First-principles data

With r2SCAN meta-GGA, we obtain for a (001) film of Ta2W (about 10 Å thick, with Ti for the outermost Ta) a calculated VBM–CBM gap of 0.0 eV.
With GGA-PBEsol, we obtain for a neutral Cu-on-Al antisite (next to 6 Al, 3 Co and 3 Cu) in CoCuAl4 in P3m1 (24-atom cell) (remark: doubtful) a net spin magnetisation per cell of 2.474 μ_B.
Calculations on In substituting for Sn in Ag6SnSb in P4/mmm (1 in 4) with r2SCAN meta-GGA yield a unit-cell parameter a of 4.233 angstrom, a c of 8.509 angstrom, an average distance from the dopant site to its 12 nearest neighbors of 2.969 angstrom and a relative variation of the volume per atom of -0.293 %.
With HSE06 hybrid DFT, we obtain for the point defect C_N (4-fold site) in TaZrLaN3 in No. 11 (1 out of 12) a substitutional energy of 2.2 eV.
With HSE06 hybrid DFT, we obtain for the neutral point defect Va_Rb in CrLiRbO4 in No. 159 (supercell size: 42 atoms, reference: pure elements) (remark: doubtful: it includes the strain energy of another functional's geometry) a defect formation enthalpy ΔHf of 6.2 eV.
Calculations on a neutral Zn-on-Ga antisite in Cu9ZnGa2 in P4/mmm (48-atom cell) with r2SCAN meta-GGA yield a density of states N(E) averaged over approximately EF ± 0.4 eV of 0.279 states/eV per atom.
Calculations on Ag4Zr in No. 71 with HISS yield a density of states N(E) averaged over approximately EF ± 0.2 eV of 0.361 states/eV per atom.
With DFT-LDA, we obtain for the neutral point defect Va_Al (site 2 of 2) in Sn3Al2Zn3N8 in No. 6 (supercell size: 32 atoms) a density of states N(E) averaged over approximately EF ± 0.4 eV of 0.252 states/eV per atom.